Task: estimate the PW91 result for the Ni-Fe compound NiFe (Pm3̄m).
Answer: electronic density of states near the Fermi level (within about 0.2 eV) 1.533 states/eV per atom, ⟨vF⟩ 2.741 10⁵ m/s, spin polarisation in the vicinity of the Fermi level -77.66 % and maximum site-projected spin moment 2.767 Bohr magnetons
As measured, Fe0.5Ni0.5 (alloy, Fm-3m) has an ordered moment of 2.6 μB (for Fe, neutron diffraction and magnetometry).